atomic O adsorbed on Si-terminated tetragonal WSi2(112) precovered with 9.6 F per nm² (1.24 nm² cell) was studied in rev-vdW-DF2 (remark: the surface itself rearranges; may include a further rebuilding of the surface), where its net Bader charge on the adsorbate equals -1.61 e, its work function change on adsorption equals 0.07 eV and its highest harmonic wavenumber of the adsorbate equals 666 cm-1. NO/a-HfO2 (6.7 F nm⁻²) (coverage 0.84 per nm², intact) was studied in r2SCAN+rVV10 (remark: one small patch, and a learned potential made the glass; the surface is metastable, as it has a lower form), where its net Bader charge on the adsorbate equals 0.05 e, its vacuum level shift on adsorption equals -0.33 eV and its magnitude of the adsorbate's Hirshfeld spin moment equals 0.92 μB. Al(N(CH3)2)3 adsorbed on Al/Sc-terminated Al3Sc(111) precovered with 10.3 Sc per nm² (2.03 nm² cell) was studied in rev-vdW-DF2 (remark: the surface itself rearranges), where its net Bader charge on the adsorbate equals -1.54 e, its work function change on adsorption equals -0.61 eV and its highest harmonic wavenumber of the adsorbate equals 3042 cm-1. SiH2I* on Si-terminated RhSi(011) (MnP prototype, b < a < c) at a preadsorbed Rh coverage of 20.2 nm⁻² (1.58 nm² cell) was studied in rev-vdW-DF2 (remark: an adsorbed state may be short-lived), where its net Bader charge on the adsorbate equals 0.53 e, its work function change on adsorption equals -0.13 eV and its highest harmonic wavenumber of the adsorbate equals 1536 cm-1. BF3 on pristine cubic (bixbyite) In2O3(111) (coverage 0.56 per nm², intact) was studied in r2SCAN+rVV10, where its net Bader charge on the adsorbate equals -0.05 e and its vacuum level shift on adsorption equals 0.60 eV. Within rev-vdW-DF2, Co(CH3N(CH2)CH2CH2N(CH3)CH3) adsorbed on Al/Co-terminated CoAl(110) precovered with 5.5 AlCl per nm² (0.91 nm² cell) (remark: an adsorbed state may be short-lived) is found to have a net Bader charge on the adsorbate of -1.16 e, a work function change on adsorption of -0.87 eV and a highest harmonic wavenumber of the adsorbate of 3084 cm-1. BH2 adsorbed on the (111) surface of Rh precovered with 2.5 Me-amd per nm² (1.57 nm² cell, Me-amd: N,N'-dimethylacetamidinate) was studied in rev-vdW-DF2, where its net Bader charge on the adsorbate equals 0.03 e, its work function change on adsorption equals 0.04 eV and its highest harmonic wavenumber of the adsorbate equals 2414 cm-1. the CH3O adsorbate on the Ir(211) slab with a pre-existing adlayer of 1.6 Cp rings/nm² (1.82 nm² cell) was studied in rev-vdW-DF2, where its net Bader charge on the adsorbate equals -0.43 e, its work function change on adsorption equals -0.11 eV and its highest harmonic wavenumber of the adsorbate equals 2987 cm-1. atomic Cl adsorbed on Ni/Si-terminated NiSi(111) precovered with 3.5 N(CH3)2 per nm² (1.16 nm² cell) was studied in rev-vdW-DF2, where its net Bader charge on the adsorbate equals -0.74 e, its work function change on adsorption equals 0.14 eV and its highest harmonic wavenumber of the adsorbate equals 263 cm-1. Co(tmeda)Cl2 adsorbed on Co/Si-terminated CoSi(100) precovered with 5.1 CH3 per nm² (1.56 nm² cell, tmeda: tetramethylethylenediamine) was studied in rev-vdW-DF2, where its net Bader charge on the adsorbate equals -0.55 e, its work function change on adsorption equals -0.10 eV and its highest harmonic wavenumber of the adsorbate equals 3065 cm-1. CO on hydroxylated m-ZrO2 (-111) with 2.3 on-top OH, 2.3 bridging OH and 2.3 co-adsorbed H2O molecules per nm² (coverage 0.75 per nm², intact) was studied in r2SCAN+rVV10, where its net Bader charge on the adsorbate equals 0.00 e and its vacuum level shift on adsorption equals -0.11 eV. COOH on the Al-terminated (100) surface of NiAl was studied in rev-vdW-DF2, where its net Bader charge on the adsorbate equals -1.02 e, its work function change on adsorption (one adsorbate per 1.0 nm²) equals -0.43 eV and its highest harmonic wavenumber of the adsorbate equals 3476 cm-1. CH2 on low-cristobalite SiO2(101) with OSiMe3 and OH densities of 2.4 and 2.4 per nm², respectively (coverage 0.61 per nm², intact) was studied in r2SCAN+rVV10 (remark: distant slab atoms move, so it may depend on the cell's size; one of several forms of this termination; at best metastable, as a reacted form is lower in r2SCAN+rVV10), where its net Bader charge on the adsorbate equals 0.03 e, its vacuum level shift on adsorption equals -0.03 eV and its magnitude of the adsorbate's Hirshfeld spin moment equals 1.81 μB. Within rev-vdW-DF2, HfH(NH)Cl adsorbed on the Hf/N-terminated HfN(100) surface is found to have a net Bader charge on the adsorbate of -0.74 e, a work function change on adsorption (one adsorbate per 1.03 nm²) of 0.37 eV and a highest harmonic wavenumber of the adsorbate of 3447 cm-1. Within rev-vdW-DF2, atomic I on Mo3Si(110), Si termination, precovered by 11.8 Si per nm² (1.35 nm² cell) (remark: the surface itself rearranges) is found to have a net Bader charge on the adsorbate of -0.43 e, a work function change on adsorption of 0.18 eV and a highest harmonic wavenumber of the adsorbate of 133 cm-1. Cp adsorbed on Si-terminated NiSi2(111) precovered with 7.8 O per nm² (1.15 nm² cell) was studied in rev-vdW-DF2 (remark: the layer has a lower arrangement that the search missed; the search may have missed a lower arrangement of the layer; may include a further rebuilding of the surface), where its net Bader charge on the adsorbate equals -0.97 e, its work function change on adsorption equals -0.52 eV and its highest harmonic wavenumber of the adsorbate equals 3141 cm-1. cyclo[CH2CH2CH2CH2CH] adsorbed on a Si/Ti-terminated C54-TiSi2(131) slab (axes a < b < c) was studied in rev-vdW-DF2, where its net Bader charge on the adsorbate equals -0.66 e, its work function change on adsorption (one adsorbate per 1.11 nm²) equals -0.66 eV and its highest harmonic wavenumber of the adsorbate equals 2991 cm-1. RuCp2 adsorbed on fluorinated anatase TiO2(001), with 4.7 terminal F per nm² (coverage 0.78 per nm², intact) was studied in r2SCAN+rVV10 (remark: the real surface's reconstruction is left out), where its net Bader charge on the adsorbate equals 0.19 e and its vacuum level shift on adsorption equals -1.29 eV. adsorbed Si3H8 on tetragonal MoSi2(112) (Si termination, 6.5 Br/nm² preadsorbed) (1.24 nm² cell) was studied in rev-vdW-DF2 (remark: the surface itself rearranges; the layer has a lower arrangement that the search missed), where its net Bader charge on the adsorbate equals 0.00 e, its work function change on adsorption equals 0.01 eV and its highest harmonic wavenumber of the adsorbate equals 2159 cm-1. Within rev-vdW-DF2, (CH3)2NNH2 on Cl-precovered Ru(0001) (5.9 Cl/nm²) (1.02 nm² cell) is found to have a net Bader charge on the adsorbate of 0.17 e, a work function change on adsorption of -0.82 eV and a highest harmonic wavenumber of the adsorbate of 3279 cm-1. trimethyl indium adsorbed on the bare (110) facet of GaP (coverage 0.80 per nm², intact) was studied in r2SCAN+rVV10 (remark: partly dissociated, with a bond stretched by over 18%; at best metastable, as a reacted form is lower in r2SCAN+rVV10), where its net Bader charge on the adsorbate equals 0.07 e and its vacuum level shift on adsorption equals -0.67 eV. CO adsorbed on GaN(10-10), with one OH on each top Ga and one H on each top N (coverage 1.01 per nm², intact) was studied in r2SCAN+rVV10 (remark: at best metastable, as a reacted form is lower in r2SCAN+rVV10), where its net Bader charge on the adsorbate equals 0.00 e and its vacuum level shift on adsorption equals -0.02 eV. CH2C(CH)N adsorbate on Al/Cu-terminated η2-CuAl(001) slab (axes b < c < a) was studied in rev-vdW-DF2 (remark: the surface itself rearranges), where its net Bader charge on the adsorbate equals -2.59 e, its work function change on adsorption (one adsorbate per 1.23 nm²) equals 0.17 eV and its highest harmonic wavenumber of the adsorbate equals 3042 cm-1. Within rev-vdW-DF2, BH2 coadsorbed with acac on Mo(110) (acac preadsorbed at 2.3 nm⁻²) (1.75 nm² cell, acac: acetylacetonate) (remark: the layer rearranges into a higher form than its reference, and a lower one may exist; the layer has a lower arrangement that the search missed) is found to have a net Bader charge on the adsorbate of -0.73 e, a work function change on adsorption of -0.06 eV and a highest harmonic wavenumber of the adsorbate of 2293 cm-1. Within rev-vdW-DF2, Al(N(CH3)2)(Me-amd) adsorbed on Al/Ru-terminated RuAl(110) (Me-amd: N,N'-dimethylacetamidinate) is found to have a net Bader charge on the adsorbate of 0.69 e, a work function change on adsorption (one adsorbate per 1.77 nm²) of -0.94 eV and a highest harmonic wavenumber of the adsorbate of 3057 cm-1. Within rev-vdW-DF2, cyclo[CCCCHCH] adsorbed on Al-terminated D0₂₃-ZrAl3(110) is found to have a net Bader charge on the adsorbate of -2.98 e, a work function change on adsorption (one adsorbate per 1.47 nm²) of -0.11 eV and a highest harmonic wavenumber of the adsorbate of 3102 cm-1. MoCl5 adsorbed on H-terminated 4H-SiC(0001), with one H on each top Si atom (coverage 1.02 per nm², intact) was studied in r2SCAN+rVV10 (remark: the gap nearly closes, so it's sensitive to the cell and method), where its net Bader charge on the adsorbate equals -0.03 e, its vacuum level shift on adsorption equals -0.10 eV and its magnitude of the adsorbate's Hirshfeld spin moment equals 1.00 μB. SiH3SiHSiH3 at the Si-terminated (111) surface of CoSi2 precovered by 3.4 acac per nm² (1.49 nm² cell, acac: acetylacetonate) was studied in rev-vdW-DF2 (remark: the surface itself rearranges; the layer rearranges into a higher form than its reference, and a lower one may exist; the layer has a lower arrangement that the search missed), where its net Bader charge on the adsorbate equals -0.08 e, its work function change on adsorption equals 0.05 eV and its highest harmonic wavenumber of the adsorbate equals 2253 cm-1. acetylacetone (enol) adsorbed on GaAs(110), with one OH on each top Ga and one H on each top As (coverage 0.74 per nm², intact) was studied in r2SCAN+rVV10 (remark: the surface is metastable, as it has a lower form), where its net Bader charge on the adsorbate equals 0.01 e and its vacuum level shift on adsorption equals -0.36 eV. Within rev-vdW-DF2, atomic I on IrSi(011), Si termination, axis convention b < a < c, precovered by 19.1 Ir per nm² (1.57 nm² cell) (remark: the surface itself rearranges) is found to have a net Bader charge on the adsorbate of 0.06 e, a work function change on adsorption of -0.24 eV and a highest harmonic wavenumber of the adsorbate of 113 cm-1. Within rev-vdW-DF2, Ti(NH2)Cp2 adsorbed on N/Ti-terminated TiN(100) is found to have a net Bader charge on the adsorbate of -0.41 e, a work function change on adsorption (one adsorbate per 1.34 nm²) of -0.07 eV and a highest harmonic wavenumber of the adsorbate of 3426 cm-1. Within r2SCAN+rVV10, O3 on amorphous Ta2O5 with 4.7 OH/nm² (coverage 0.79 per nm², intact) (remark: the gap nearly closes, so it's sensitive to the cell and method; one small patch, and a learned potential made the glass; the surface is metastable, as it has a lower form) is found to have a net Bader charge on the adsorbate of -0.06 e and a vacuum level shift on adsorption of 0.20 eV.